* Sc₂InGaO₆ (space group Cm, no. 8), (001) in-plane biaxial strain of +2.4%: PBEsol longest Ga–X distance (X = first-shell neighbor) 2.333 Å, strain along the (001) plane normal -2.381 %
* ScAlN₂ (space group P3m1, no. 156): SCAN (remark: doubtful: it includes the strain energy of another functional's geometry) ΔH_f -1.7 eV atom⁻¹
* MgZnF₄ (space group I4₁/amd, no. 141), at p = 7.5 GPa: rev-vdW-DF2 (remark: doubtful) orientationally averaged effective hole mass (harmonic average) 2.422 m_e
* SrAl2TiO6 (space group I-42m): r²SCAN ΔH_f -3.1 eV atom⁻¹
* RuNiGe₂ (space group P2₁, no. 4): PBE mean atomic volume 14 A^3/atom
* WTi₃O₈ (space group C222, no. 21): PBEsol unit-cell parameter a 5.441 Å, b lattice parameter 9.463 Å, lattice parameter c 5.443 Å, density 5.397 g/cm³, average nearest-neighbor distance 1.939 Å, shortest center-to-vertex distance in the O coordination polyhedron 1.917 Å
* GaAl₃P₃As (space group R3m, no. 160), uniaxial [0001] strain of +1.2%: r2SCAN+D3(BJ) theoretical electronic band gap 1.6 eV
* Co₈Si₃Ge (space group Pm, no. 6), (001) in-plane biaxial strain of +1.5%: PBE unit-cell parameter a 5.005 Å, b lattice parameter 3.792 Å, lattice parameter c 7.001 Å, density 7.852 g/cm³, average nearest-neighbor distance 2.331 Å, shortest center-to-vertex distance in the Ge coordination polyhedron 2.346 Å